Simulation summary

| Crystal | Space group | Case | experimental value | Functional | Remark | Result |
|---|---|---|---|---|---|---|
| L12 trititanium aluminide | - | - | - | RPBE | - | average DOS within approximately ±0.2 eV of the Fermi level 0.947 states/eV per atom; average electron speed at the Fermi level 2.351 10⁵ m/s |
| SnPb₂SSe₂ | Immm | under uniaxial strain of +0.75% in the [100] direction | - | PET-OMat-S (machine-learned potential) | - | energy difference ΔE with respect to the unstrained lattice 0.219 meV/atom; uniaxial stress (tension positive) 0.331 GPa |
| NaLi5As2 | P3m1 | - | - | DFT (PBEsol) | - | lowest zone-center optical phonon frequency (negative if imaginary) 74.46 1/cm |
| copper(I) gallium oxide | Pna2₁ | under biaxial strain of -1.5% in the (100) plane, other dimensions fixed | - | DFT (PBEsol) | - | lowest zone-center optical phonon frequency (negative if imaginary) 39.88 1/cm |
| Mn2P2S3Te3 | - | sheet, +2% biaxial strain in its plane | - | PW91 | - | magnetic moment per atom 0.89 μB/atom |
| h-BN | P63/mmc | +2.25% shear strain between [11-20] and [1-100] | unstrained BN (h-BN, P63/mmc): band gap = 6.1 eV | optB88-vdW | - | theoretical E_gap 3.61 eV |
| rock-salt gallium mononitride | Fm-3m | -4.5% (001) biaxial strain | - | GFN1-xTB (tight binding) | - | lowest zone-center optical phonon frequency (negative if imaginary) -202.8 1/cm |
| GeTi₃O₈ | P312 | under uniaxial strain of -3% in the [0001] direction | - | DFT-LDA | - | electron band mass 1.48 m0 |
| In₂Te₂S | - | atomically thin sheet | - | DFT (r2SCAN) | - | work function Φ 5.42 eV |
| ordered Mg₀.₃₇₅Cd₀.₁₂₅Zn₀.₅O | Pm | pressure: 3 GPa | - | DFT (PBE) | - | volume per atom 12.5 Å³/atom |
| ordered Hf₀.₅Zr₀.₅O₂ | P-4m2 | - | - | DFT (PBE) | doubtful | direction-averaged hole mass mh (harmonic mean) 1.504 m0 |
| In2AlP2As | P3m1 | - | - | DFT (r2SCAN) | - | theoretical E_gap 1.11 eV |
| Zr₂LaNaO₆ | Imm2 | under uniaxial strain of -1% in the [010] direction | - | PET-MAD-S 1.6 (machine-learned potential) | - | volume per atom 13.4 Å³/atom |
| GaRuLa₂O₆ | I4/m | - | - | DFT (PBEsol) | - | magnetic moment per atom 0.10 μB/atom |
| Pt3TeSSe4 | Cm | - | - | PET-OMat-S (machine-learned potential) | doubtful: it relaxed to a cell whose proportions differ from the given one's by over 8% | volume per atom 22.3 Å³/atom |
| ReMoS₄ | Cm | - | - | DFT-LDA | doubtful: it includes the strain energy of another functional's geometry | formation energy from the elements -0.79 eV/atom |